With r²SCAN, we obtain for the nitrogen–nitrogen complex (N_i–N_i) in wurtzite GaN (charge +1, C1 symmetry, local vibrational mode: the 3rd highest of 7, shared by the defect's N and N) a harmonic isotopic shift on replacing both ¹⁴N atoms of the defect with ¹⁵N of -20.8 cm-1 and a harmonic isotopic shift on substituting ¹⁵N for ¹⁴N at a site 1.40 Å from the defect's N of -13.5 cm-1.